Ga3Al2P5 [Imm2], (100) surface, 7.7 Å film / DFT-r2SCAN / surface energy: 0.96 J/m²
orthorhombic gallium monoxide(010) surface [Immm], 6.0 Å film / DFT-HSE06 / E$_{vac}$ − E$_{CBM}$: 2.65 eV
SrRh2B2N [I4/mmm], K substituting for Sr, 1 in 5 / PET-MAD-S 1.6 (machine-learned potential) / energy of substitution: 2.53 eV
rhombohedral Nb$_2$Zn$_3$Ga [R-3m], $\mathrm{Sc_{Nb}}$, 1 in 8 / DFT-HSE06 / electronic density of states near the Fermi level (within about 0.4 eV): 0.371 states/eV per atom